{"compound": "gas-phase reaction AsH2(tBu) → AsH3 + Me2C=CH2", "method": "CCSD(T)//PBE0-D3(BJ)", "remark": "not checked against measurements", "reaction enthalpy ΔH_r at T = 298 K [kJ/mol]": 83.2}
{"compound": "gas-phase dissociative ionization e⁻ + Hf(NEtMe)2 → Hf(NEtMe)⁺ + NEtMe + 2 e⁻", "method": "PBE0-D3(BJ)//ωB97X-D3(BJ)", "remark": "not checked against measurements", "E_th (thermochemical, 0 K) [eV]": 9.49}
{"compound": "magnesium- and vanadium-codoped wurtzite AlN, with 8.33% and 4.17% of cation sites occupied, respectively", "system": "fully relaxed Al42Mg4V2N48 supercell, one special quasi-random structure", "method": "r2SCAN", "remark": "the same calculation in r2SCAN+rVV10 missed its lab check", "k_t² [%]": 7.0}
{"compound": "gaseous ScCl3(NH3)⁻", "system": "doublet, anion of: amminetrichloroscandium", "method": "ωB97X-D3(BJ)", "spin population on the ammine ligand from Hirshfeld analysis": 0.05}
{"compound": "BHCl2(ads) → BCl2(ads) + H(ads) on the Rh(111) surface", "method": "optB88-vdW//rev-vdW-DF2", "remark": "not checked against measurements", "surface reaction energy ΔE, each adsorbate in its own cell [eV]": -0.27}
{"compound": "an O vacancy with added H near the interface of nitrided SiO2 on the polar faces of 4H-SiC", "system": "0.9 Å into the amorphous SiO2 from interface 1, the Si face, (0001), of 4H-SiC against nitrided SiO2", "method": "r2SCAN", "remark": "one site in one model; shallow levels aren't counted", "stable charge state q at E_F = E_V (4H-SiC) [e]": 1, "stable charge state for E_F at the 4H-SiC conduction band minimum [e]": -1}
{"compound": "gaseous HfCl3Br", "system": "name: bromotrichlorohafnium", "method": "PBE0-D3(BJ)//ωB97X-D3(BJ)", "remark": "not checked against measurements", "vertical ionization potential [eV]": 11.00, "adiabatic ionisation energy [eV]": 10.74, "EA_v [eV]": 0.65, "adiabatic EA [eV]": 1.17, "first VDE of the corresponding monoanion [eV]": 2.29}
{"compound": "the reaction C2H5* → CH3CH* + H* on Si-terminated NbSi2(10-12)", "method": "RPBE//rev-vdW-DF2", "intrinsic activation energy of the surface step, from the adsorbed reactant [eV]": 0.86}
{"compound": "zirconium diboride (ZrB2)", "space_group": "P6/mmm, no. 191", "system": "vacancy-assisted Al migration, occupying the Zr lattice site, associated with a missing Zr atom", "method": "r2SCAN", "net atomic charge of Al from Bader analysis, lowest-energy state [e]": 2.28, "magnetic moment of Al in the lowest-energy state [μB]": 0.0, "relaxation volume in the lowest-energy state [Å3]": -8.3, "nearest aluminum-boron separation in the lowest-energy state [Å]": 2.41}
{"compound": "aluminum nitride (AlN)", "space_group": "P63mc, no. 186", "system": "knocked-on nitrogen atom, wurtzite phase, 20.6 eV PKA bonded to 4 Al, 192 atoms, T = 0 K, launched ~3° off [11-20] and 38° off the vector to a bonded neighbor, aimed to miss the N atom 3.1 Å ahead by 0.2 Å, one MD run", "method": "r2SCAN molecular dynamics", "potential energy relative to the perfect crystal at 26.7 fs [eV]": 15.13, "potential energy relative to the perfect crystal at 40.75 fs [eV]": 16.22, "potential energy relative to the perfect crystal at 58.26 fs [eV]": 16.93, "potential energy relative to the perfect crystal at 88.86 fs [eV]": 16.32, "potential energy relative to the perfect crystal at 129.65 fs [eV]": 14.19, "potential energy relative to the perfect crystal at 194.29 fs [eV]": 14.18}
{"compound": "rutile TiO2 supercell (8 formula units) with 1 Zr substituting for Ti", "system": "(110)-oriented film, in-plane lattice fixed to that of MoO2, space group Cm (No. 8), axes as in undistorted rutile, chosen so that a ≤ b", "method": "LDA", "remark": "not checked against measurements; for one orientation of the dopants", "a [Å]": 4.743, "b-axis length [Å]": 4.743, "length of lattice vector c [Å]": 2.758, "volume per f.u. [Å3]": 30.99, "largest deviation of α, β or γ from 90° [deg]": 2.3}
{"compound": "an isolated pair of neutral P and In atoms", "system": "lowest electronic state found, relative to the separate atoms", "method": "scalar-relativistic Hartree-Fock", "remark": "not checked against measurements", "pair potential V(r) at r = 1.2 Å [eV]": 50.13, "pair potential V(r) at r = 1.3 Å [eV]": 34.11, "pair potential V(r) at r = 1.4 Å [eV]": 23.38, "pair potential V(r) at r = 1.5 Å [eV]": 15.99, "pair potential V(r) at r = 1.6 Å [eV]": 10.87, "pair potential V(r) at r = 1.8 Å [eV]": 4.762}
{"compound": "adsorbate-free Co (0001) facet", "system": "C atom (in C2H5; bonded to 3 H and C, and to Co of the surface) of reacted AlEt3 (split into C4H10Al (on Co) and C2H5 (on Co)), surface coverage 1.19 nm⁻²", "method": "PBEsol ΔSCF on r2SCAN+rVV10 geometries", "remark": "its lab check passed, but had no case like this; other products may be lower", "C 1s XPS peak position on a Fermi-referenced binding-energy scale calibrated with one measured line [eV]": 284.71}
{"compound": "GaEt3 adsorbed on fluorinated α-Al2O3(0001), with 15.3 bridging F per nm²", "system": "non-dissociative adsorption, θ = 0.73 nm⁻²", "method": "r2SCAN+rVV10", "remark": "not checked against measurements", "adsorption energy E_ads (negative = exothermic) [eV]": -0.58}
{"compound": "cobalt disilicide (CoSi2)", "space_group": "Fm-3m, no. 225", "system": "isolated 3.07 nm thick (111) slab, 30-atomic-layer slab, Si-terminated on both sides, unrelaxed spacing of 0.77 Å to the subsurface Co layer, ordered N adlayer (8.2 atoms/nm²) on the top surface, T = 300 K, transport along [10-1], projected onto atomic spheres", "method": "r2SCAN", "remark": "the adsorbed layer is unstable against desorbing as molecules", "relative surface-state contribution to the ballistic conductance (states with over 75% weight within 5 Å of the surface) [%]": 4}
{"compound": "isolated Rb⁰–Re⁰ atom pair", "system": "lowest state identified, atoms colliding head-on, vs. initial relative kinetic energy", "method": "scalar-relativistic PBE0", "remark": "not checked against measurements; lacks spin-orbit coupling, which matters here", "turning-point distance for a collision energy of 1 eV [Å]": 2.387, "turning-point distance for a collision energy of 3 eV [Å]": 2.080, "turning-point distance for a collision energy of 10 eV [Å]": 1.742, "turning-point distance for a collision energy of 30 eV [Å]": 1.478, "turning-point distance for a collision energy of 100 eV [Å]": 1.186}
{"compound": "the reaction SiH4* + F* → SiH3* + HF* on Si-terminated tetragonal MoSi2(112)", "method": "harmonic transition-state theory on optB88-vdW//rev-vdW-DF2", "remark": "the same calculation in rev-vdW-DF2 missed its lab check on barriers", "log10 of the site-normalized forward rate constant in s⁻¹ at unit coverages, 200 °C": -9.5, "log10 of the site-normalized forward rate constant in s⁻¹ at unit coverages, 300 °C": -5.9, "log10 of the site-normalized forward rate constant in s⁻¹ at unit coverages, 400 °C": -3.3, "lg(k_rev/s⁻¹) at 300 °C, site-normalised, unit coverages": 2.9}
{"compound": "4H-silicon carbide", "system": "interstitial Ti, energetically preferred configuration in each charge state", "method": "HSE06", "remark": "the spin is unsure; not checked against measurements", "ΔE_f (q = 0) at a hydrostatic volume change ΔV/V_0 = -1.5% [meV]": 274, "ΔE_f (q = 0) at a hydrostatic volume change ΔV/V_0 = +1.5% [meV]": -265, "E_form(ε_biax = -2%) − E_form(ε_biax = 0), (001) plane, q = 0 [meV]": 953, "E_form(ε_biax = +2%) − E_form(ε_biax = 0), (001) plane, q = 0 [meV]": -925, "change in defect formation energy at -1% strain under uniaxial stress along [100] for charge state 0, most favorable orientation [meV]": 138, "change in defect formation energy at +1% strain under uniaxial stress along [100] for charge state 0, most favorable orientation [meV]": -246}
{"compound": "gaseous Hf(NEtMe)", "system": "name: (ethylmethylamido)hafnium", "method": "ωB97M-V//ωB97X-D3(BJ)", "remark": "not checked against measurements", "vertical ionization potential [eV]": 5.97, "adiabatic ionisation energy [eV]": 5.82}
{"compound": "Ni(111) (clean surface)", "system": "ordered monolayer of the thiol C2H6S (R-SH → RS* + ½ H2, R = ethyl), molecular coverage 4.81 nm⁻², 1 per periodic cell", "method": "rev-vdW-DF2", "remark": "not checked against measurements", "average reaction energy per adsorbate (uncoated surface and gas as reference, negative = favourable) [eV]": -1.75, "grafting energy per unit area from the vapour onto the ungrafted surface (negative = favourable) [eV/nm²]": -8.4, "bare-substrate work function [eV]": 5.37}
{"compound": "wurtzite ZnO", "space_group": "P63mc", "system": "interstitial N, charge 0, Cs symmetry, local vibrational mode: the highest of 3, mainly a stretch of O-N", "method": "r2SCAN", "mode kinetic energy fraction on the defect N": 0.55, "modal KE fraction (O neighbour, 1.37 Å from defect N)": 0.45, "polar angle θ of the displacement relative to c (defect N) [deg]": 48}
{"compound": "hexagonal gallium nitride", "system": "Ir-on-Ga substitution", "method": "DD-RSH-CAM", "remark": "spin-orbit coupling matters here, and is left out; less sure for a partly filled d or f shell", "(+/2+) defect level above the top of the valence band [eV]": 1.67, "(+/2+) defect level below the bottom of the conduction band [eV]": 1.96, "(0/+) defect level above the top of the valence band [eV]": 2.23, "(0/+) defect level below the bottom of the conduction band [eV]": 1.41, "(-/0) defect level above the top of the valence band [eV]": 2.80, "(-/0) defect level below the bottom of the conduction band [eV]": 0.84}
{"compound": "bare (110) face of molybdenum", "system": "reaction MoO2Cl2 → MoO2Cl* + Cl* at a full inhibitor layer of 3-hexyne (bound by hexyne → C6H9* + ½ H2; 3.3 per nm²), supercell area 1.54 nm², p_gas = 10 Pa", "method": "transition-state theory on optB88-vdW//r2SCAN+rVV10", "remark": "not checked against measurements; from a constrained structure, not a true saddle; the adsorbed precursor is ionized, so this holds only at about one per cell; the top may be a constrained point on the way into the layer; with estimated vibrations", "Arrhenius activation energy of the surface reaction starting from the adsorbed state at 400 °C [eV]": 0.67, "common logarithm of the forward reaction rate coefficient (per second, from the adsorbed state) at 400 °C": 6.8}
{"compound": "Pt vacancy in a stack of amorphous HfO2 between Pt(111) electrodes", "system": "electrode surface layer at interface 1, local coordination 1×O + 9×Pt, areal concentration 9.9×10¹³ cm⁻²", "method": "LAK", "remark": "one site in one model; run without spin; only its sign was checked against measurements", "shift of the metal/oxide barrier for electrons (positive toward higher effective work function) [eV]": -0.04}